DFT results

Q: What does LDA give for α-quartz germanium dioxide ((0001) in-plane biaxial strain of -3%)?
A: The lowest optical phonon at the zone centre (negative if imaginary) is 138.7 cm⁻¹.

Q: What does MACE-MPA-0 (machine-learned potential) give for VHf2NbC4 (Pmmm)?
A: The lowest optical phonon at the zone centre (negative if imaginary) is 95.72 cm⁻¹.

Task: estimate the r²SCAN result for Nb3Ta2Ti (P4/mmm) (under uniaxial strain of +1.5% in the [110] direction).
Answer: lowest optical phonon at the zone centre (negative if imaginary) 48.86 cm⁻¹

Q: What does HSEsol give for Al2ZnSc3 (P4/mmm)?
A: The lowest optical phonon at the zone centre (negative if imaginary) is 121.9 cm⁻¹.

Task: estimate the LDA result for NaSrZnBi (F-43m).
Answer: lowest optical phonon at the zone centre (negative if imaginary) 56.59 cm⁻¹

Task: estimate the GFN1-xTB (tight binding) result for B2PAs (P-4m2) (+1.5% biaxial strain parallel to (100), zero out-of-plane strain).
Answer: lowest optical phonon at the zone centre (negative if imaginary) 220.0 cm⁻¹

Q: What does PET-MAD-S 1.6 (machine-learned potential) give for MgScBa (Imma)?
A: The lowest optical phonon at the zone centre (negative if imaginary) is 67.72 cm⁻¹.

As measured, unstrained Al2O3 (phase not stated) has an electronic permittivity of 3.05. As measured, unstrained Al2O3 (sapphire, R-3c) has a refractive index of 1.77 (visible).
Task: estimate the r²SCAN result for θ-Al2O3 (C2/m) (-1.5% uniaxial strain along [010], other dimensions held).
Answer: lowest optical phonon at the zone centre (negative if imaginary) 193.9 cm⁻¹, mean electronic relative permittivity 2.966 and long-wavelength refractive index (mean over directions) 1.722